Computed values

When Pt substituting for Au in CrPd2Au (P4/mmm) (1 in 8) is calculated with DFT (PBEsol), the density of states N(E) averaged over approximately E$_F$ ± 0.4 eV is 0.947 states/eV per atom, the spin polarisation in the vicinity of the Fermi level is 71.05 %, the net μ$_{spin}$ per cell is 25.24 μ_B and the largest local magnetic moment (spin contribution) is 3.128 μ_B.